DFT results

Task: estimate the DFT-PBEsol result for Zr$_2$CoGa$_3$ (P6$_3$/mmc, hexagonal).
Answer: C$_{33}$ 272.9 GPa, C$_{44}$ 94.69 GPa, ν (Hill average) 0.253, longitudinal sound velocity v$_l$ (polycrystalline) 5.682 km/s, isotropic aggregate V$_S$ 3.268 km/s and θ$_D$ from elastic constants 432.3 K